ordered Rb0.5Na0.5H (P4/mmm, No. 123) / WC (remark: doubtful) / harmonic mean of the directional hole effective masses: 0.863 mₑ
ordered Ge0.5Si0.5O2 (C2, No. 5) / DFT-LDA (remark: doubtful) / harmonic mean of the directional hole effective masses: 3.319 mₑ
β-Si3N4 (P63/m), +1.6% uniaxial strain along [0001] / DFT (PBE) / harmonic mean of the directional hole effective masses: 1.006 mₑ / E_strain: 3.990 meV atom⁻¹ / longitudinal stress in uniaxial tension (+) or compression (−): 7.482 GPa
R-Nb2O5 (C2/m, No. 12), +2% uniaxial strain along [100] / DFT (PBE) / harmonic mean of the directional hole effective masses: 1.962 mₑ
cubic perovskite PbTiO3 / mBJ / harmonic mean of the directional hole effective masses: 0.518 mₑ
Mg4SnSiO8 (C2/m) / DFT (PBEsol) (remark: doubtful) / harmonic mean of the directional hole effective masses: 3.464 mₑ
olivine-type Mg2SnS4, +1.2% uniaxial strain along [010] / DFT-LDA / harmonic mean of the directional hole effective masses: 0.895 mₑ
Ca4SbI5 (I4/mmm, No. 139) / PBE+D3(BJ) / harmonic mean of the directional hole effective masses: 0.578 mₑ
ordered KCl0.5Br0.5 (P4mm, No. 99) / AM05 / harmonic mean of the directional hole effective masses: 1.270 mₑ
NaAsF4 (R-3m, No. 166) / DFT-LDA / harmonic mean of the directional hole effective masses: 3.514 mₑ / Hill-averaged shear modulus G_H: 28.50 GPa / polycrystalline Young's modulus (Hill): 75.87 GPa / C11: 129.2 GPa / C12: 76.71 GPa
B1 ZnO, +1.6% biaxial strain in the (001) plane / DFT (PBEsol) / harmonic mean of the directional hole effective masses: 0.749 mₑ / E_strain: 3.113 meV atom⁻¹ / average in-plane stress (σ_xx + σ_yy)/2 (tensile > 0): 3.224 GPa; vs lab value: unstrained ZnO (P63mc): hole mass = 0.59 m_e (overall value)
Si2COS (Cc) / WC / harmonic mean of the directional hole effective masses: 1.324 mₑ
Ga6AlP7 (R3m, No. 160), +1% uniaxial strain along [11-20] / DFT (PBE) / harmonic mean of the directional hole effective masses: 0.220 mₑ / E_strain: 0.770 meV atom⁻¹ / longitudinal stress in uniaxial tension (+) or compression (−): 1.277 GPa
ordered Mg0.4Zn0.6S (R3m, No. 160), -3% biaxial strain in the (0001) plane / DFT (PBEsol) / harmonic mean of the directional hole effective masses: 0.518 mₑ / E_strain: 16.13 meV atom⁻¹ / average in-plane stress (σ_xx + σ_yy)/2 (tensile > 0): -4.212 GPa
orthorhombic CaH2, -2.4% biaxial strain in the (010) plane / WC (remark: doubtful) / harmonic mean of the directional hole effective masses: 2.175 mₑ
YSc3InN5 (Cm, No. 8), +3.6% uniaxial strain along [010], other dimensions held / DFT (PBE) / harmonic mean of the directional hole effective masses: 0.540 mₑ
PbSiN2 (P3m1, No. 156), +1% biaxial strain in the (0001) plane, other dimensions held / PBE+rVV10L / harmonic mean of the directional hole effective masses: 0.448 mₑ
Ga2Al2GeO8 (C2/m) / DFT (PBEsol) / harmonic mean of the directional hole effective masses: 3.564 mₑ / Hill-averaged shear modulus G_H: 83.82 GPa / polycrystalline Young's modulus (Hill): 216.7 GPa / ν (Hill average): 0.293 / longitudinal wave velocity of the polycrystalline aggregate: 7.745 km/s
KLaSn2O6 (P4/mmm, No. 123) / PBE+U (remark: doubtful) / harmonic mean of the directional hole effective masses: 1.957 mₑ
HfZr2TiSe8 (Amm2) / optB86b-vdW+U / harmonic mean of the directional hole effective masses: 0.295 mₑ
ScGe2SbTe5 (P3m1, No. 156) / rev-vdW-DF2 / harmonic mean of the directional hole effective masses: 0.127 mₑ
monoclinic HfO2, +1% biaxial strain in the (010) plane / DFT (PBE) (remark: doubtful) / harmonic mean of the directional hole effective masses: 2.317 mₑ
cubic CaTiO3 (Pm-3m, No. 221) / GLLB-SC (remark: doubtful) / harmonic mean of the directional hole effective masses: 1.507 mₑ
InAlO3 (R3c) / WC (remark: doubtful) / harmonic mean of the directional hole effective masses: 2.737 mₑ
B2NP (P3m1, No. 156) / DFT (PBE) / harmonic mean of the directional hole effective masses: 0.325 mₑ / Hill-averaged shear modulus G_H: 183.1 GPa / polycrystalline Young's modulus (Hill): 423.8 GPa / C11: 436.1 GPa / C12: 87.43 GPa
ScAlO3 (R32, No. 155), on the lattice of GaAlO3 / AM05 / harmonic mean of the directional hole effective masses: 2.453 mₑ
ordered GeS0.5Se0.5 (P2_1/m, No. 11), +1.5% shear strain between [100] and [010] / rev-vdW-DF2 / harmonic mean of the directional hole effective masses: 0.474 mₑ / E_strain: 0.655 meV atom⁻¹ / τ_shear: 0.645 GPa
ordered Hf0.5Ti0.5O2 (Pmn2_1, No. 31), at 10 GPa / r2SCAN meta-GGA / harmonic mean of the directional hole effective masses: 1.899 mₑ
CdIn2Se2Te2 (C2, No. 5), +3% uniaxial strain along [100] / DFT-LDA / harmonic mean of the directional hole effective masses: 0.156 mₑ / E_strain: 4.368 meV atom⁻¹ / longitudinal stress in uniaxial tension (+) or compression (−): 1.508 GPa
AlNbO4 (P-4m2, No. 115), at 20 GPa / MS2 (remark: doubtful) / harmonic mean of the directional hole effective masses: 1.145 mₑ
ScGe2SbS5 (P3m1, No. 156) / rev-vdW-DF2 (remark: doubtful) / harmonic mean of the directional hole effective masses: 1.138 mₑ
ordered Mg0.5Zn0.5O (R3m, No. 160), +2.4% biaxial strain in the (0001) plane / DFT-LDA (remark: doubtful) / harmonic mean of the directional hole effective masses: 0.707 mₑ